First-principles data

With r2SCAN+rVV10 shifted to the HSE06 gap, we obtain for C18H18CuN8O16 (P-1, #2) a RI at 589 nm (vibration direction 42° from a) of 1.61, an index of refraction at 589 nm along a principal axis tilted 11° from b of 1.96 and an index of refraction at 589 nm for light polarized 48° from the c-axis of 2.22.

With r2SCAN+rVV10 shifted to the HSE06 gap, we obtain for K2NdHoTe4 (P2/m, #10) a n(589 nm, E ⊥ ab) of 2.61, an index of refraction for b-polarized light (589 nm) of 2.96 and a refractive index for 589 nm light polarised parallel to the a-axis of 2.96.

Calculations on Na3Sr3GaP4 (P63mc) with r2SCAN+rVV10 shifted to the HSE06 gap yield an ordinary refractive index at 589 nm of 2.93 and a real part of the refractive index for E ∥ c at 589 nm of 2.96.

With r2SCAN+rVV10 shifted to the HSE06 gap, we obtain for Ba2SrTe3 (P-3m1) an ordinary refractive index at 589 nm of 2.52 and a real part of the refractive index for E ∥ c at 589 nm of 2.53.

With r2SCAN+rVV10 shifted to the HSE06 gap, we obtain for C46H26Cl6 (P-1, #2) an index of refraction at 589 nm for light polarized 16° from the c-axis of 1.43, an index of refraction at 589 nm along a principal axis tilted 21° from b of 2.49 and a RI at 589 nm (vibration direction 39° from a) of 2.38.

With r2SCAN+rVV10 shifted to the HSE06 gap, we obtain for CsAsS (C2/m, #12) an index of refraction for b-polarized light (589 nm) of 2.13, a RI at 589 nm (vibration direction 21° from a) of 2.13 and an index of refraction at 589 nm for light polarized 36° from the c-axis of 2.62.

With r2SCAN shifted to the HSE06 gap, we obtain for Li10ZnP4S16 (P1) an index of refraction at 589 nm along a principal axis tilted 49° from b of 2.14, an index of refraction at 589 nm for light polarized 44° from the c-axis of 2.15 and a RI at 589 nm (vibration direction 39° from a) of 2.16.

Calculations on ScPu2Br6 (C2/m, #12) with r2SCAN+rVV10 shifted to the HSE06 gap yield an index of refraction for b-polarized light (589 nm) of 1.05, an index of refraction at 589 nm for light polarized 46° from the c-axis of 0.89 and a RI at 589 nm (vibration direction 28° from a) of 2.12.

With r2SCAN+rVV10 shifted to the HSE06 gap, we obtain for V2SiTe4 (P21/c) a n(589 nm) nearly ⊥ ab of 3.89, a RI at 589 nm (vibration direction 7° from a) of 4.61 and an index of refraction for b-polarized light (589 nm) of 4.53.

With r2SCAN shifted to the HSE06 gap, we obtain for Ca3Y3N5 (P-1, #2) a RI at 589 nm (vibration direction 42° from a) of 2.62, an index of refraction at 589 nm for light polarized 41° from the c-axis of 2.93 and an index of refraction at 589 nm along a principal axis tilted 48° from b of 3.12.

With r2SCAN shifted to the HSE06 gap, we obtain for Tl2HfF6 (P-3m1, #164) an ordinary refractive index at 589 nm of 1.77 and a real part of the refractive index for E ∥ c at 589 nm of 1.74.

With r2SCAN shifted to the HSE06 gap, we obtain for SrCO3 (C2/m, #12) an index of refraction at 589 nm for light polarized 31° from the c-axis of 1.52, an index of refraction for b-polarized light (589 nm) of 1.67 and a RI at 589 nm (vibration direction 54° from a) of 1.70. As measured, SrCO3 (aragonite type, Pnma) has a refractive index of 1.62 (average over the principal directions).

With r2SCAN shifted to the HSE06 gap, we obtain for K2UAs2O9 (Pmmn, #59) a refractive index for 589 nm light polarised parallel to the a-axis of 1.69, an index of refraction for b-polarized light (589 nm) of 1.66 and a real part of the refractive index for E ∥ c at 589 nm of 1.73.

With r2SCAN+U shifted to the HSE06 gap, we obtain for RaGdFe2O5 (P4/mmm, #123) an ordinary refractive index at 589 nm of 2.36 and a real part of the refractive index for E ∥ c at 589 nm of 0.50.

With r2SCAN shifted to the HSE06 gap, we obtain for Nb3O7F (Cmmm) a refractive index for 589 nm light polarised parallel to the a-axis of 2.24, an index of refraction for b-polarized light (589 nm) of 2.24 and a real part of the refractive index for E ∥ c at 589 nm of 2.79.

Calculations on Er2Co(SO4)2(TeO3)2 (P-1, #2) with r2SCAN+U shifted to the HSE06 gap yield an index of refraction at 589 nm for light polarized 29° from the c-axis of 1.79, an index of refraction at 589 nm along a principal axis tilted 54° from b of 1.86 and a RI at 589 nm (vibration direction 21° from a) of 1.88.

Calculations on BaZr(BO3)2 (R-3c, #167) with r2SCAN shifted to the HSE06 gap yield an ordinary refractive index at 589 nm of 1.82 and a real part of the refractive index for E ∥ c at 589 nm of 1.74.

With r2SCAN+rVV10 shifted to the HSE06 gap, we obtain for C8H16N6NiO4 (P21/c, #14) a RI at 589 nm (vibration direction 57° from a) of 1.59, an index of refraction for b-polarized light (589 nm) of 1.70 and an index of refraction at 589 nm for light polarized 17° from the c-axis of 1.72.

Calculations on C14H16N4S2Si (P-1) with r2SCAN+rVV10 shifted to the HSE06 gap yield an index of refraction at 589 nm for light polarized almost perpendicular to the ac-plane of 1.77, an index of refraction at 589 nm for light polarized 33° from the c-axis of 1.92 and a RI at 589 nm (vibration direction 28° from a) of 1.93.

With r2SCAN shifted to the HSE06 gap, we obtain for Na3PaNp2N6 (C2/m, #12) an index of refraction at 589 nm for light polarized 26° from the c-axis of 2.18, an index of refraction for b-polarized light (589 nm) of 2.75 and a RI at 589 nm (vibration direction 39° from a) of 2.98.

With r2SCAN shifted to the HSE06 gap with spin–orbit coupling, we obtain for YbBr2 (Pnnm, #58) a refractive index for 589 nm light polarised parallel to the a-axis of 1.93, an index of refraction for b-polarized light (589 nm) of 1.96 and a real part of the refractive index for E ∥ c at 589 nm of 2.04.

With r2SCAN+U shifted to the HSE06 gap, we obtain for Co3(AsO4)2 (I-4) an ordinary refractive index at 589 nm of 1.97 and a real part of the refractive index for E ∥ c at 589 nm of 1.91.

Calculations on Tl2ZnSiSe4 (I-42m, #121) with r2SCAN+rVV10 shifted to the HSE06 gap yield an ordinary refractive index at 589 nm of 3.36 and a real part of the refractive index for E ∥ c at 589 nm of 3.48.

Calculations on CoFe(PO4)2 (P1) with r2SCAN+U shifted to the HSE06 gap yield an index of refraction at 589 nm along a principal axis tilted 28° from b of 1.89, an index of refraction at 589 nm for light polarized 60° from the c-axis of 2.17 and a RI at 589 nm (vibration direction 25° from a) of 2.40.

Calculations on TaSe2 (Fmm2, #42) with r2SCAN+rVV10 shifted to the HSE06 gap yield a refractive index for 589 nm light polarised parallel to the a-axis of 3.20, an index of refraction for b-polarized light (589 nm) of 2.65 and a real part of the refractive index for E ∥ c at 589 nm of 2.71.

Calculations on C14H22 (P21/c, #14) with r2SCAN+rVV10 shifted to the HSE06 gap yield an index of refraction for b-polarized light (589 nm) of 1.67, an index of refraction at 589 nm for light polarized 4° from the c-axis of 1.68 and a refractive index at 589 nm nearly normal to the bc plane of 1.73.

With r2SCAN+U shifted to the HSE06 gap, we obtain for In3VF6 (Pnnm, #58) a refractive index for 589 nm light polarised parallel to the a-axis of 1.93, an index of refraction for b-polarized light (589 nm) of 2.22 and a real part of the refractive index for E ∥ c at 589 nm of 3.31.

Calculations on Li2MgGeS4 (Pmn21, #31) with r2SCAN shifted to the HSE06 gap yield a refractive index for 589 nm light polarised parallel to the a-axis of 2.11, an index of refraction for b-polarized light (589 nm) of 2.11 and a real part of the refractive index for E ∥ c at 589 nm of 2.13.

Calculations on TlGdCu2F8 (I422, #97) with r2SCAN shifted to the HSE06 gap yield an ordinary refractive index at 589 nm of 1.64 and a real part of the refractive index for E ∥ c at 589 nm of 1.66.

With r2SCAN+rVV10 shifted to the HSE06 gap, we obtain for NaYPaS4 (Imma, #74) a refractive index for 589 nm light polarised parallel to the a-axis of 2.06, an index of refraction for b-polarized light (589 nm) of 2.39 and a real part of the refractive index for E ∥ c at 589 nm of 2.28.

Calculations on KCrS3 (Immm, #71) with r2SCAN+rVV10 shifted to the HSE06 gap yield a refractive index for 589 nm light polarised parallel to the a-axis of 3.05, an index of refraction for b-polarized light (589 nm) of 2.45 and a real part of the refractive index for E ∥ c at 589 nm of 3.45.

Calculations on CsBaCrF6 (Imma, #74) with r2SCAN+U shifted to the HSE06 gap yield a refractive index for 589 nm light polarised parallel to the a-axis of 1.49, an index of refraction for b-polarized light (589 nm) of 1.51 and a real part of the refractive index for E ∥ c at 589 nm of 1.51.